Within r2SCAN, a Ga atom (bonded to 4 O; 3.67 Å from the defect) at an O vacancy holding one H (charge -1; as H on metal; the missing O was bonded to 1 In and 3 Ga; nearest metals Ga at 2.0 Å, Ga at 2.2 Å, Ga at 2.5 Å, In at 2.5 Å and In at 2.9 Å) in amorphous InGaZnO₄ (remark: not checked against measurements; a learned potential made the glass; metals trap two of the electrons, and in HSE06 such forms are almost never as stable as charge +1; without the cell's charged background, about 0.2 eV higher per unit of positive charge; with the core hole its sign may differ) is found to have a Ga 1s binding energy shift in the initial-state approximation, relative to the Ga mean in the pristine film of 0.23 eV and an initial-state contribution to the Ga 1s binding energy shift, referenced to the same atom with no defect present of 0.06 eV.
Within r2SCAN, a Ga atom (bonded to 4 O; 3.01 Å from the defect) at an O vacancy holding one H (charge +1; as H on metal; the missing O was bonded to 3 Ga; nearest metals Ga at 1.7 Å, Ga at 1.8 Å, Ga at 2.4 Å, Ga at 3.0 Å and Ga at 3.1 Å) in amorphous Ga₂O₃ (remark: not checked against measurements; a learned potential made the glass; includes a lasting rearrangement of the glass; without the cell's charged background, about 0.2 eV higher per unit of positive charge; with the core hole its sign may differ) is found to have a Ga 1s binding energy shift in the initial-state approximation, relative to the Ga mean in the pristine film of -0.04 eV and an initial-state contribution to the Ga 1s binding energy shift, referenced to the same atom with no defect present of 0.07 eV.
A Ga atom (bonded to 4 O; 2.91 Å from the defect) at interstitial H (charge +1; as a hydroxyl; nearest metals Ga at 2.3 Å, Zn at 2.5 Å, In at 2.6 Å, In at 2.9 Å and Ga at 2.9 Å) in amorphous In-Ga-Zn oxide (In:Ga:Zn = 1:3:6) was studied in r2SCAN (remark: not checked against measurements; a learned potential made the glass; without the cell's charged background, about 0.2 eV higher per unit of positive charge; with the core hole its sign may differ), where its Ga 1s binding energy shift in the initial-state approximation, relative to the Ga mean in the pristine film equals 0.25 eV and its initial-state contribution to the Ga 1s binding energy shift, referenced to the same atom with no defect present equals 0.14 eV.
A Ga atom (bonded to 4 O; 2.37 Å from the defect) at an O vacancy holding one H (charge +1; as H on metal; the missing O was bonded to 2 Ga and 2 Zn; nearest metals Ga at 1.8 Å, Zn at 2.1 Å, Ga at 2.4 Å, Zn at 2.6 Å and Ga at 3.4 Å) in amorphous Ga-Zn oxide (Ga:Zn = 2:1) was studied in r2SCAN (remark: not checked against measurements; a learned potential made the glass; without the cell's charged background, about 0.2 eV higher per unit of positive charge; with the core hole its sign may differ), where its Ga 1s binding energy shift in the initial-state approximation, relative to the Ga mean in the pristine film equals 0.33 eV and its initial-state contribution to the Ga 1s binding energy shift, referenced to the same atom with no defect present equals 0.51 eV.
Within r2SCAN, a Ga atom (bonded to 5 O; 3.30 Å from the defect) at an O vacancy holding two H (charge 0; as two H on metals; the missing O was bonded to 2 Ga and 2 Zn; nearest metals Zn at 1.8 Å, Ga at 2.0 Å, Ga at 2.1 Å, Zn at 2.3 Å and Ga at 3.3 Å) in a-Ga-Zn-O (cation ratio Ga:Zn = 5:1) (remark: not checked against measurements; a learned potential made the glass; with the core hole its sign may differ) is found to have a Ga 1s binding energy shift in the initial-state approximation, relative to the Ga mean in the pristine film of -0.08 eV and an initial-state contribution to the Ga 1s binding energy shift, referenced to the same atom with no defect present of 0.17 eV.
Within r2SCAN, a Ga atom (with a share of the trapped electrons; neighbours O at 1.85, 1.85 and 1.97 Å; nearest metal Ga at 2.51 Å; 1.62 Å from the defect) at an O vacancy (charge 0; the missing O was bonded to 3 Ga; nearest metals Ga at 1.4 Å, Ga at 1.6 Å, Ga at 2.1 Å, Ga at 2.8 Å and Ga at 3.4 Å) in amorphous phase of In-Ga-Zn-O with 1:4:1 cation stoichiometry (remark: not checked against measurements; a learned potential made the glass; with the core hole its sign may differ) is found to have a Ga 1s binding energy shift in the initial-state approximation, relative to the Ga mean in the pristine film of -0.48 eV and an initial-state contribution to the Ga 1s binding energy shift, referenced to the same atom with no defect present of -0.20 eV.
Within r2SCAN, a Ga atom (bonded to 4 O; to 5 O without the defect; 3.46 Å from the defect) at an O vacancy holding two H (charge 0; as two H on metals; the missing O was bonded to 1 In and 3 Ga; nearest metals Ga at 2.1 Å, Ga at 2.1 Å, In at 2.3 Å, Ga at 2.8 Å and In at 3.5 Å) in a-In-Ga-O (cation ratio In:Ga = 1:5) (remark: not checked against measurements; a learned potential made the glass; with the core hole its sign may differ) is found to have a Ga 1s binding energy shift in the initial-state approximation, relative to the Ga mean in the pristine film of 0.09 eV and an initial-state contribution to the Ga 1s binding energy shift, referenced to the same atom with no defect present of -0.04 eV.
Within r2SCAN, a Ga atom (with a share of the trapped electrons; neighbours O at 1.88, 1.90 and 1.94 Å; nearest metal Ga at 2.51 Å; 1.44 Å from the defect) at an O vacancy (charge 0; the missing O was bonded to 1 In and 3 Ga; nearest metals Ga at 1.4 Å, Ga at 1.5 Å, Ga at 2.4 Å, In at 2.4 Å and Ga at 3.2 Å) in amorphous In-Ga-Zn oxide (In:Ga:Zn = 1:3:2) (remark: not checked against measurements; a learned potential made the glass; with the core hole its sign may differ) is found to have a Ga 1s binding energy shift in the initial-state approximation, relative to the Ga mean in the pristine film of 0.29 eV and an initial-state contribution to the Ga 1s binding energy shift, referenced to the same atom with no defect present of 0.15 eV.